PBE predicts that Zn2SSe (space group R-3m, no. 166) has a mean density of states in a window of roughly ±0.2 eV centred on EF of 0.189 states/eV per atom.
In the lab, Mo (Im-3m) shows a shear modulus of 123 GPa (treated as isotropic solid), a Young's modulus of 329 GPa (wire), a C11 of 441 GPa (bcc, single crystal, 300 K, adiabatic) and a C12 of 176 GPa (bcc, single crystal, 298 K). r²SCAN+D3(BJ) gives molybdenum (Mo) a mean density of states in a window of roughly ±0.2 eV centred on EF of 0.559 states/eV per atom, a ⟨vF⟩ of 8.506 10⁵ m/s, a VRH shear modulus G of 133.3 GPa, a VRH Young's modulus of 345.3 GPa, an elastic constant C11 of 511.8 GPa and an elastic constant C12 of 166.3 GPa.
BLYP gives PtNi5 (space group Cmmm, no. 65) (ε_[001] = -1%, uniaxial) a mean density of states in a window of roughly ±0.2 eV centred on EF of 1.612 states/eV per atom, a spin polarization around the Fermi energy of -76.65 % and a largest atomic spin magnetic moment of 0.679 μB.
LDA predicts that NiPd2In (space group F-43m, no. 216) (under an applied pressure of 4 GPa) has a mean density of states in a window of roughly ±0.2 eV centred on EF of 0.510 states/eV per atom and a ⟨vF⟩ of 5.237 10⁵ m/s.
revPBE gives HfWO4 (space group P4/mmm, no. 123) (ε_[001] = +0.75%, uniaxial) a mean density of states in a window of roughly ±0.2 eV centred on EF of 0.725 states/eV per atom.
PBEsol gives hcp Nb (space group P63/mmc) a mean density of states in a window of roughly ±0.2 eV centred on EF of 1.379 states/eV per atom, a ⟨vF⟩ of 4.651 10⁵ m/s and an energy relative to bcc of 314.2 meV per atom.
r²SCAN+rVV10 predicts that WReS2Te2 (space group P3m1, no. 156) has a mean density of states in a window of roughly ±0.2 eV centred on EF of 0.509 states/eV per atom.
LDA predicts that Cu5NiSn2 (space group Pmm2) (+1.2% uniaxial strain along [001]) has a mean density of states in a window of roughly ±0.2 eV centred on EF of 0.333 states/eV per atom and a σ (uniaxial, tension positive) of 0.962 GPa.
AM05 gives HfTiB2 (space group P21/m, no. 11) a mean density of states in a window of roughly ±0.2 eV centred on EF of 0.508 states/eV per atom.
rev-vdW-DF2 predicts that Nb4AlCN4 (space group R3m, no. 160) (under an applied pressure of 7.5 GPa) has a mean density of states in a window of roughly ±0.2 eV centred on EF of 0.267 states/eV per atom.
PBE gives WNbCSi (space group R3m, no. 160) (+3.6% (0001) biaxial strain, out-of-plane dimension fixed) a mean density of states in a window of roughly ±0.2 eV centred on EF of 0.780 states/eV per atom, a ⟨vF⟩ of 3.736 10⁵ m/s, a strain energy per atom of 44.12 meV per atom and a half-trace of the in-plane stress tensor (compression negative) of 13.29 GPa.
PBE gives rock-salt YAs (space group Fm-3m) a mean density of states in a window of roughly ±0.2 eV centred on EF of 0.111 states/eV per atom, a VRH shear modulus G of 50.93 GPa, a VRH Young's modulus of 125.0 GPa, an elastic constant C11 of 179.2 GPa, an elastic constant C12 of 25.00 GPa and an elastic constant C44 of 38.35 GPa.
rev-vdW-DF2 predicts that CoV2Se4 (space group C2/m, no. 12) (ε_[100] = +1%, uniaxial) has a mean density of states in a window of roughly ±0.2 eV centred on EF of 0.774 states/eV per atom.
LDA predicts that titanium (Ti) (space group Im-3m, no. 229) (under an applied pressure of 6 GPa) has a mean density of states in a window of roughly ±0.2 eV centred on EF of 2.110 states/eV per atom and a ⟨vF⟩ of 3.186 10⁵ m/s.
PBEsol predicts that Si4Sn3Ge (space group P-43m, no. 215) has a mean density of states in a window of roughly ±0.2 eV centred on EF of 0.022 states/eV per atom.
r²SCAN+D3(BJ) gives Cu2PbPAs (space group P4mm, no. 99) a mean density of states in a window of roughly ±0.2 eV centred on EF of 0.333 states/eV per atom.